First-principles data

| formula | space group | theory | remark | result |
|---|---|---|---|---|
| CuO₄PbSiTl | P-1, No. 2 | Boltzmann equation in the hybrid HSE06 | relaxed again to a volume 9% larger than its try's | fraction of the lattice thermal conductivity due to wave-like tunneling at 300 K with the HSE06 hybrid functional 58 %; highest-to-lowest directional ratio of lattice thermal conductivity κl at 300 K obtained by solving the BTE with HSE06 1.68; phonon thermal conductivity κph in the direction where it is lowest, from the Boltzmann equation with HSE06 at 300 K 0.32 W/(m K); mean relative phonon linewidth at 300 K (HSE06) 7.8 %; average κL at 300 K (HSE06, BTE) 0.43 W/(m K) |
| Mg₄CuAg₃Sb₄ (magnesium copper silver antimonide) | I-42m, No. 121 | Boltzmann equation in the hybrid HSE06 | - | fraction of the lattice thermal conductivity due to wave-like tunneling at 300 K with the HSE06 hybrid functional 9.00 %; mean relative phonon linewidth at 300 K (HSE06) 3.1 % |
| rhombohedral yttrium oxide fluoride | - | Boltzmann equation in the hybrid HSE06 | - | fraction of the lattice thermal conductivity due to wave-like tunneling at 300 K with the HSE06 hybrid functional 6.00 %; highest-to-lowest directional ratio of lattice thermal conductivity κl at 300 K obtained by solving the BTE with HSE06 1.53; phonon thermal conductivity κph in the direction where it is lowest, from the Boltzmann equation with HSE06 at 300 K 4.61 W/(m K); mean relative phonon linewidth at 300 K (HSE06) 3.1 %; average κL at 300 K (HSE06, BTE) 6.23 W/(m K) |
| La4O4Se2S | Amm2 | Boltzmann equation in the hybrid HSE06 | - | fraction of the lattice thermal conductivity due to wave-like tunneling at 300 K with the HSE06 hybrid functional 7.00 %; highest-to-lowest directional ratio of lattice thermal conductivity κl at 300 K obtained by solving the BTE with HSE06 2.56; phonon thermal conductivity κph in the direction where it is lowest, from the Boltzmann equation with HSE06 at 300 K 2.03 W/(m K); mean relative phonon linewidth at 300 K (HSE06) 2.3 %; average κL at 300 K (HSE06, BTE) 3.69 W/(m K) |